{"formula": "La4Y2O9", "sg": "C2/m", "xc": "DFT (PBE)", "remark": "doubtful", "hole eff. mass (directional harmonic avg.) [m_e]": 1.969}
{"formula": "tetragonal LiInO₂ (lithium indium oxide)", "sg": "I4₁/amd, #141", "xc": "LDA+SOC", "hole eff. mass (directional harmonic avg.) [m_e]": 1.000}
{"formula": "zinc-blende SiSn", "case": "under uniaxial strain of +1% in the [111] direction", "xc": "DFT (PBE)", "hole eff. mass (directional harmonic avg.) [m_e]": 0.052, "E(ε) − E(0) [meV per atom]": 0.934, "uniaxial stress (tension positive) [GPa]": 1.073}
{"formula": "rhombohedral Sn₃ZnO₄ (tin zinc oxide)", "sg": "R3m, #160", "xc": "rev-vdW-DF2", "hole eff. mass (directional harmonic avg.) [m_e]": 1.537}
{"formula": "monoclinic MgGeO₃ (magnesium metagermanate)", "sg": "C2/m, #12", "case": "biaxial ε∥ = +3%, (001) plane", "xc": "DFT (PBEsol)", "remark": "doubtful", "hole eff. mass (directional harmonic avg.) [m_e]": 1.252}
{"formula": "monoclinic Al₄B₃P₇", "sg": "Cm, #8", "xc": "PBEsol+D3(BJ)", "hole eff. mass (directional harmonic avg.) [m_e]": 0.348}
{"formula": "GaB2N2P", "sg": "P3m1", "xc": "DFT (PBEsol)", "hole eff. mass (directional harmonic avg.) [m_e]": 0.371}
{"formula": "rhombohedral RbLaF₄ (rubidium lanthanum fluoride)", "sg": "R3̄m, #166", "case": "+1.6% equibiaxial strain in (0001), other strain components zero", "xc": "optB88-vdW", "remark": "doubtful", "hole eff. mass (directional harmonic avg.) [m_e]": 5.438}
{"formula": "orthorhombic NaHZnSiO₄", "sg": "P2₁2₁2₁, #19", "case": "biaxial ε∥ = +2.25%, (100) plane", "xc": "PBE+D3(BJ)", "remark": "doubtful", "hole eff. mass (directional harmonic avg.) [m_e]": 2.679}
{"formula": "Rb2FBr", "sg": "P4/mbm", "xc": "PBE+D3(BJ)", "remark": "doubtful", "hole eff. mass (directional harmonic avg.) [m_e]": 1.123}
{"formula": "monoclinic SiGe₅N₈", "sg": "Pm, #6", "case": "+1.5% uniaxial deformation along [001], cell otherwise fixed", "xc": "DFT (PBEsol)", "remark": "doubtful", "hole eff. mass (directional harmonic avg.) [m_e]": 4.416}
{"formula": "cubic Pb₂HfTiO₆ (lead hafnium titanium oxide)", "sg": "Fm3̄m, #225", "case": "under uniaxial strain of -2.4% in the [110] direction", "xc": "DFT (r2SCAN)", "hole eff. mass (directional harmonic avg.) [m_e]": 0.467, "E(ε) − E(0) [meV per atom]": 5.226, "uniaxial stress (tension positive) [GPa]": -5.389}
{"formula": "GaBN2", "sg": "P-62m", "case": "at 2 GPa", "xc": "DFT-LDA", "remark": "doubtful", "hole eff. mass (directional harmonic avg.) [m_e]": 1.075}
{"formula": "rhombohedral InGaScAlO₆", "sg": "R3, #146", "case": "under uniaxial strain of +1.5% in the [0001] direction", "xc": "DFT (PBE)", "remark": "doubtful", "hole eff. mass (directional harmonic avg.) [m_e]": 2.143}
{"formula": "tetragonal LaTeCl", "sg": "P4/nmm, #129", "case": "-3.6% uniaxial deformation along [110], cell otherwise fixed", "xc": "SCAN", "hole eff. mass (directional harmonic avg.) [m_e]": 0.394, "E(ε) − E(0) [meV per atom]": 14.86, "uniaxial stress (tension positive) [GPa]": -4.772}
{"formula": "rhombohedral Sn₃Ge₄Se₄Te₃", "sg": "R3m, #160", "xc": "DFT (PBE)", "remark": "doubtful: the gap is so narrow that the bands may be inverted", "hole eff. mass (directional harmonic avg.) [m_e]": 0.106}
{"formula": "tetragonal Sc₂InN₃ (scandium indium nitride)", "sg": "P4/mmm, #123", "case": "+4.5% uniaxial deformation along [001], cell otherwise fixed", "xc": "DFT (PBEsol)", "remark": "doubtful: the gap is so narrow that the bands may be inverted", "hole eff. mass (directional harmonic avg.) [m_e]": 0.492}
{"formula": "tetragonal Pb₂ZrTiO₆ (PZT 50/50)", "sg": "P4mm, #99", "xc": "DFT (r2SCAN)", "hole eff. mass (directional harmonic avg.) [m_e]": 0.554}
{"formula": "tetragonal SnCdO₂ (tin cadmium oxide)", "sg": "P4mm, #99", "case": "using the SnZnO₂ cell parameters", "xc": "SCAN", "hole eff. mass (directional harmonic avg.) [m_e]": 0.699}
{"formula": "BN", "sg": "P-6m2", "case": "-3% biaxial strain in the (0001) plane", "xc": "GFN1-xTB (tight binding)", "remark": "doubtful", "hole eff. mass (directional harmonic avg.) [m_e]": 1.735}
{"formula": "monoclinic Sn₄S₂SeTe", "sg": "Pm, #6", "case": "biaxial ε∥ = -1%, (100) plane", "xc": "DFT-LDA", "hole eff. mass (directional harmonic avg.) [m_e]": 0.493}
{"formula": "rhombohedral GaLuO₃ (gallium lutetium oxide)", "sg": "R3, #146", "xc": "DFT (r2SCAN)", "remark": "doubtful", "hole eff. mass (directional harmonic avg.) [m_e]": 3.353}
{"formula": "cubic zinc sulfide", "experiment": "hole mass = 0.59 m_e (zincblende, 300 K)", "xc": "DFT-LDA", "hole eff. mass (directional harmonic avg.) [m_e]": 0.347}
{"formula": "tetragonal ScSi₂TaO₈", "sg": "I4̄m2, #119", "case": "+1.5% equibiaxial strain in (110), other strain components zero", "xc": "rSCAN", "hole eff. mass (directional harmonic avg.) [m_e]": 2.548}
{"formula": "AlB5N6", "sg": "R32", "xc": "revPBE+D3(BJ)", "hole eff. mass (directional harmonic avg.) [m_e]": 1.002}
{"formula": "tetragonal InPb₂NbO₆ (indium lead niobium oxide)", "sg": "P4/mmm, #123", "xc": "DFT (r2SCAN)", "hole eff. mass (directional harmonic avg.) [m_e]": 0.670}
{"formula": "MgAl2HfO6", "sg": "P4/mmm", "xc": "DFT (PBE)", "hole eff. mass (directional harmonic avg.) [m_e]": 0.956, "Hill shear modulus [GPa]": 114.3, "VRH-averaged elastic modulus E [GPa]": 288.0, "c11 [GPa]": 385.9, "c12 [GPa]": 108.0}
{"formula": "CsAu2Cl3", "sg": "Cmcm", "xc": "rev-vdW-DF2", "remark": "doubtful: it relaxed to a cell whose proportions differ from the given one's by over 8%", "hole eff. mass (directional harmonic avg.) [m_e]": 0.926}
{"formula": "tetragonal SrCaHf₂O₆ (strontium calcium hafnium oxide)", "sg": "P4/mmm, #123", "xc": "PBE+U", "remark": "doubtful", "hole eff. mass (directional harmonic avg.) [m_e]": 1.242}
{"formula": "MgZn3S2Se2", "sg": "P3m1", "case": "at 2 GPa", "xc": "PBE+D3(BJ)", "hole eff. mass (directional harmonic avg.) [m_e]": 0.354}
{"formula": "tetragonal NaAgCl₂ (sodium silver chloride)", "sg": "P4/mmm, #123", "xc": "mBJ", "remark": "doubtful", "hole eff. mass (directional harmonic avg.) [m_e]": 0.999}
{"formula": "monoclinic GaAl₃O₆ (gallium aluminum oxide)", "sg": "Cm, #8", "xc": "DFT (PBEsol)", "hole eff. mass (directional harmonic avg.) [m_e]": 4.164}